First-principles data

Q: What does HSE give for V_Ga near the interface of an Al2O3 layer on the As-terminated In0.5Ga0.5As(001) surface (8.4 Å into the In0.5Ga0.5As from interface 2, lower As-terminated (001) In0.5Ga0.5As surface against Al2O3, 4 As nearest neighbours) (remark: one site in one model; one charge is only metastable; the defect moves or rebonds away from this site; not converged with the cell's size; this method missed its lab check)?
A: The transition level above valence band of In0.5Ga0.5As (+1/0) is 1.01 eV, the transition level below conduction band of In0.5Ga0.5As (+1/0) is -0.49 eV, the transition level above valence band of amorphous Al2O3 (+1/0) is 4.60 eV, the transition level below conduction band of amorphous Al2O3 (+1/0) is 0.84 eV, the transition level above valence band of In0.5Ga0.5As (+1/-3) is 0.59 eV and the transition level below conduction band of In0.5Ga0.5As (+1/-3) is -0.07 eV.